Computed values

* InZnAsTe (space group R3m, No. 160), at 600 K: r2SCAN+rVV10 lattice thermal conductivity within one 100 nm grain (a) 3.2 W/(m K), lattice thermal conductivity within one 100 nm grain (b) 3.2 W/(m K), lattice thermal conductivity within one 100 nm grain (c) 2.5 W/(m K)
* SnTiO4 (space group I41md, No. 109): r2SCAN highest mode slope 5.8 cm-1/GPa, highest mode Gruneisen parameter 1.59, least Gruneisen parameter of modes from 50 cm-1 -5.4, bulk modulus 215 GPa
* Sm2Mo3O12 (space group C2/c): r2SCAN highest polar longitudinal frequency 962 cm-1
* FeSn(BO3)2 (space group P-1): r2SCAN+U highest phonon frequency 1388 cm-1, highest longitudinal phonon frequency at gamma 1388 cm-1, mean phonon frequency 535 cm-1, Debye temperature of the mean phonon frequency 1027 K, widest phonon gap 269 cm-1, zero point energy 99.6 meV/atom
* K3P11 (space group Pbcn, No. 60): r2SCAN+rVV10 rms displacement at 298 K (K, a) 0.176 Å, rms displacement at 298 K (K, b) 0.185 Å, rms displacement at 298 K (K, c) 0.196 Å, rms displacement at 298 K (P, a) 0.169 Å, rms displacement at 298 K (P, b) 0.174 Å, rms displacement at 298 K (P, c) 0.161 Å
* LiC5H3O2N4·2H2O (space group P1, No. 1), conduction-band electrons: HSE06 + spin-orbit coupling Seebeck coefficient at 600 K (doping 1e+18 per cm³) -693 μV/K, Seebeck coefficient at 600 K (doping 1e+19 per cm³) -495 μV/K, Seebeck coefficient at 600 K (doping 1e+20 per cm³) -297 μV/K, Seebeck coefficient at 600 K (doping 1e+21 per cm³) -111 μV/K
* Sr6ScAl(BO3)6 (space group R-3): r2SCAN rms displacement along one axis at 0 K (Sr) 0.040 Å, rms displacement along one axis at 0 K (Sc) 0.041 Å, rms displacement along one axis at 0 K (Al) 0.043 Å, rms displacement along one axis at 0 K (B) 0.052 Å, rms displacement along one axis at 0 K (O) 0.057 Å
* MgCN2 (space group R-3m, No. 166): r2SCAN Frohlich coupling (hole) 3.3, Frohlich coupling (electron) 2.7
* Ga2CaAs2 (space group R-3m, No. 166), at 600 K: r2SCAN frequency below which heat is carried (50%) 66 cm-1, frequency below which heat is carried (90%) 140 cm-1
* AgCuZnSnSe4 (space group I-4), holes: r2SCAN + spin-orbit coupling (remark: The undoped crystal's own electrons and holes change the coefficient by 10 μV/K or more up to 10¹⁸ per cm³ at 300 K, up to 10¹⁹ at 600 K and up to 10²⁰ at 900 K, and the second set's often at heavier doping and lower temperature too. Those values, of which some even have their sign reversed, hang on the gap, and on giving electrons and holes the same relaxation time. r2SCAN usually makes a gap too narrow. HSE06 gives these bands a gap of 0.75 eV) Seebeck coefficient at 600 K (doping 1e+18 per cm³) -81 μV/K, Seebeck coefficient at 600 K (doping 1e+19 per cm³) 147 μV/K, Seebeck coefficient at 600 K (doping 1e+20 per cm³) 255 μV/K, Seebeck coefficient at 600 K (doping 1e+21 per cm³) 119 μV/K
* Ga3Pd2Mg2 (space group C2/m, No. 12): r2SCAN phonon-limited resistivity at 300 K 15.0 μΩ cm
* CaCrP2O8 (space group C2/m, No. 12): r2SCAN+U (remark: has imaginary modes) most imaginary phonon frequency -73 cm-1
* InCoSr3O6 (space group R-3c, No. 167), at 300 K: r2SCAN+U lattice thermal conductivity 7.0 W/(m K), isotopically pure lattice thermal conductivity 7.0 W/(m K), lattice thermal conductivity in 100 nm grains 4.6 W/(m K), lattice thermal diffusivity 2.8 mm²/s, isochoric heat capacity 2.54 MJ/(m³ K), heat capacity weighted anharmonic linewidth percent of frequency 1.6
* VLiRb2O4 (space group Cmc21, No. 36): r2SCAN rms displacement at 298 K (Rb, a) 0.145 Å, rms displacement at 298 K (Rb, b) 0.151 Å, rms displacement at 298 K (Rb, c) 0.139 Å, rms displacement at 298 K (Li, a) 0.133 Å, rms displacement at 298 K (Li, b) 0.142 Å, rms displacement at 298 K (Li, c) 0.133 Å
* BaGe2As2 (space group P42mc, No. 105), at 600 K: r2SCAN+rVV10 lattice thermal conductivity within one 100 nm grain (a) 0.67 W/(m K), lattice thermal conductivity within one 100 nm grain (b) 0.67 W/(m K), lattice thermal conductivity within one 100 nm grain (c) 0.64 W/(m K)
* SO3 (space group P21/c, No. 14): r2SCAN+rVV10 and r2SCAN electron Frohlich coupling 2.22, electron polaron binding 181 meV, electron polaron mass 1.2 m_e, hole Frohlich coupling 5.34, hole polaron binding 460 meV, mean longitudinal polar phonon 79 meV